Formula	System	Theory	Remark	Result
NH2- and H-passivated Si(100)-2×1 (one of each per dimer, NH2 lining one side of the row and H the other)	Cl atom (bonded to Si; Cl-Si 2.13 Å) of intact adsorbed SiCl4, coverage 0.85 per nm²	HSE06 ΔSCF on r2SCAN+rVV10 geometries	not checked against measurements	Cl 2p3/2 binding energy shift relative to Cl bonded to Si in gas-phase SiCl4 -3.58 eV
pristine monoclinic HfO2(-111)	Cl atom (in C2H6ClSi; bonded to Si, and to Hf of the surface) of reacted SiMe2Cl2 (split into C2H6ClSi (on Hf and O) and Cl (on Hf)), coverage 0.76 per nm²	HSE06 ΔSCF on r2SCAN+rVV10 geometries	not checked against measurements; other products may be lower	core-level Cl 2p3/2 binding-energy shift (relative to Cl bonded to Si in gaseous SiMe2Cl2) -0.54 eV
(-111)-oriented monoclinic ZrO2 after surface hydroxylation (4.5 × 10¹⁴ OH/cm² in bridging sites)	Cl atom (bonded to Mo, and to Zr of the surface; one of 2 alike) of intact adsorbed MoOCl4, coverage 0.75 per nm²	HSE06 ΔSCF on r2SCAN+rVV10 geometries	not checked against measurements; a bond of the surface opens	Cl 2p3/2 binding energy shift relative to Cl bonded to Mo in gas-phase MoOCl4 -2.71 eV
clean Rh(111)	Cl atom (bonded to W, and to 2 Rh of the surface; Cl-W 2.89 Å, Cl-surface Rh 2.43 to 2.45 Å) of intact adsorbed WOCl4, coverage 1.01 per nm²	PBEsol ΔSCF on r2SCAN+rVV10 geometries	not checked against measurements; partly dissociated, with a bond stretched by over 18%; at best metastable, as a reacted form is lower	Cl 2p3/2 binding energy shift relative to Cl bonded to W in gas-phase WOCl4 (work function of the adsorbate-free surface added) -2.24 eV